Au3InSb2 in Cmcm, No. 63; rSCAN (remark: doubtful: it includes the strain energy of another functional's geometry); formation energy -0.1 eV/atom
YSc4AlN6 in P3m1; hybrid DFT (HSE06); formation energy -1.9 eV/atom
ordered NiNb2S4Te0.5Se1.5 in P1, No. 1; DFT (PBEsol) (remark: doubtful: it includes the strain energy of another functional's geometry); formation energy -0.8 eV/atom
Rh4NiZn in C2/m, No. 12; MS-B86bl (remark: doubtful: it includes the strain energy of another functional's geometry); formation energy -0.1 eV/atom
Mo8C3P in P422, No. 89; AM05 (remark: doubtful: it includes the strain energy of another functional's geometry); formation energy 0.0 eV/atom
Cd4S3Te in Cm; hybrid DFT (HSE06); formation energy -0.7 eV/atom
W4MoC5 in P-6m2; rSCAN; formation energy -0.3 eV/atom
Ba2IrBiO6 in P-1, No. 2; hybrid DFT (HSE06) (remark: doubtful); formation energy -1.7 eV/atom
Ba2P in Fd-3m; hybrid DFT (HSE06) (remark: doubtful: it includes the strain energy of another functional's geometry); formation energy -1.0 eV/atom
YLuSb2O8 in C2, No. 5; SevenNet-0 (machine-learned potential); formation energy -2.4 eV/atom
Sc2SbS in R3m, No. 160; mBEEF (remark: doubtful: it includes the strain energy of another functional's geometry); formation energy -1.4 eV/atom
TiNb2C in Pmn21, No. 31; DFT (r2SCAN); formation energy -0.4 eV/atom
FrAgSnCl5F in P1; DFT (PBEsol); formation energy -1.3 eV/atom
ZrTeSe4 in P2/m, sheet, 1 layer; r²SCAN+D3(BJ); formation energy -0.7 eV/atom
MgMo4Ir5 in P4/mmm, No. 123; r²SCAN+SOC (remark: doubtful: it includes the strain energy of another functional's geometry); formation energy -0.3 eV/atom
TaNb2Ge2 in P4/mbm, No. 127; WC (remark: doubtful: it includes the strain energy of another functional's geometry); formation energy -0.4 eV/atom
Sn4Te5 in P-3m1, No. 164; r²SCAN+rVV10; formation energy -0.3 eV/atom
K2HgTe2 in C2/m, No. 12; DFT (LDA) (remark: doubtful: it includes the strain energy of another functional's geometry); formation energy -0.7 eV/atom
CuAg3Al4O8 in R-3m, No. 166; DFT (r2SCAN); formation energy -2.2 eV/atom
TiV3O6 in R3, No. 146; DFT (PBEsol) (remark: doubtful); formation energy -2.5 eV/atom
La3Zn2CdGa9 in F222, No. 22; BEEF-vdW; formation energy -0.5 eV/atom
V9Se8 in P1, No. 1; MACE-MPA-0 (machine-learned potential); formation energy -0.6 eV/atom
ZnSeF in C2, No. 5; DFT (LDA) (remark: doubtful: it includes the strain energy of another functional's geometry); formation energy -1.3 eV/atom
Cd4Hf3SnO12 in P-1, No. 2; DFT (r2SCAN); formation energy -2.6 eV/atom